DFT results

Within PBEsol+D3(BJ), a sheet of SnSSe in P21/m (3 layers) is found to have a conduction band minimum below the vacuum level of 5.2 eV. Within PBE+D3(BJ), a 2D slab of WSeTe in #62 (number of layers: 1) is found to have a conduction band minimum below the vacuum level of 3.4 eV. Within rev-vdW-DF2, a sheet of HfSn3S8 in P-3m1 (2 layers) is found to have a conduction band minimum below the vacuum level of 6.2 eV. The (110) surface of zinc-blende GaSb in F-43m (13.2 Å film) was studied in PBE+D3(BJ), where its conduction band minimum below the vacuum level equals 4.1 eV. In the lab, it shows an electron affinity of 4.06 eV (single crystal, (110) face, photoelectric threshold minus gap). the (11-20) ZnGeN2 surface in #156 (9.6 Å thick) was studied in DFT (PBEsol), where its conduction band minimum below the vacuum level equals 5.2 eV. Within DFT-LDA, the (11-20) CdSiNSb surface in #156 (9.8 Å thick) is found to have a conduction band minimum below the vacuum level of 4.2 eV. Within r2SCAN meta-GGA, the (110) diamond cubic Si surface in #227 (H-terminated 5.8 Å slab) is found to have a conduction band minimum below the vacuum level of 3.3 eV. the (11-20) 3R-LaCuO2 surface (5.7 Å thick) was studied in DFT (PBE), where its conduction band minimum below the vacuum level equals 1.5 eV.